Simulation summary

Crystal & Space group & Functional & R at λ = 450 nm [%] & R at λ = 550 nm [%] & R at λ = 633 nm [%] & R at λ = 650 nm [%] \\
\hline
tetragonal Zr-Ta-Sn compound ZrTaSn & #139 & r2SCAN & 48 & 50 & 55 & 55 \\
CaY2CBi & P4/mmm & r2SCAN & 35 & 31 & 31 & 32 \\
orthorhombic ordered Ta1.5Nb1.5Sb & #25 & r2SCAN & 57 & 55 & 54 & 55 \\
tetragonal Ti-Ir-Pd-Al compound TiIrPdAl & #119 & r2SCAN & 52 & 50 & 50 & 51 \\
triclinic Mg-Ag-In compound Mg4Ag2In3 & #2 & r2SCAN & 82 & 81 & 78 & 78 \\
Hf5C4O & C2/m & r2SCAN & 31 & 29 & 32 & 33 \\
tetragonal actinium carbide AcC2 & #139 & r2SCAN & 37 & 81 & 87 & 87 \\
cubic copper manganese selenide Cu3MnSe4 & #215 & r2SCAN & 23 & 25 & 19 & 18 \\
tetragonal Mg-Pd-Bi compound Mg4Pd15Bi & #123 & r2SCAN & 61 & 61 & 61 & 61 \\
rhombohedral lanthanum nickel silicide LaNi2Si & #166 & r2SCAN & 48 & 53 & 60 & 61 \\
tetragonal calcium rhodium aluminum boride Ca2Rh5AlB2 & #127 & r2SCAN & 42 & 47 & 46 & 46 \\
monoclinic lanthanum yttrium sulfide La3YS4 & #12 & r2SCAN & 25 & 33 & 66 & 70 \\
trigonal lanthanum palladium silicide La2Pd6Si & #164 & r2SCAN & 46 & 51 & 51 & 50 \\
monoclinic Pd-Pt-Ga compound Pd5Pt2Ga3 & #12 & r2SCAN & 56 & 59 & 62 & 62 \\
hexagonal scandium nickel germanide ScNi6Ge4 & #187 & r2SCAN & 45 & 50 & 54 & 54 \\
cubic Nb-V-Mo-Fe compound NbVMoFe & #216 & r2SCAN & 58 & 58 & 60 & 61 \\
tetragonal Nb-Pt-Zn compound NbPt6Zn & #123 & r2SCAN & 66 & 61 & 57 & 57 \\
hexagonal Zr5CAs3 & #193 & r2SCAN & 50 & 52 & 55 & 56 \\
monoclinic Ag-Zn-Ga-Al compound Ag3ZnGaAl & #11 & r2SCAN & 75 & 79 & 81 & 81 \\
orthorhombic Ni8GeP2 & #71 & r2SCAN & 46 & 55 & 60 & 61 \\
orthorhombic Sr-Zn compound Sr3Zn11 & #71 & r2SCAN & 68 & 66 & 68 & 69 \\
monoclinic barium palladium gold germanide Ba2Pd6AuGe & #12 & r2SCAN & 52 & 52 & 52 & 52 \\
tetragonal copper indium germanide Cu5InGe & #123 & r2SCAN & 52 & 58 & 73 & 76 \\
cubic Sc-Hf-Ni-Cu compound ScHfNiCu & #216 & r2SCAN & 42 & 36 & 39 & 40 \\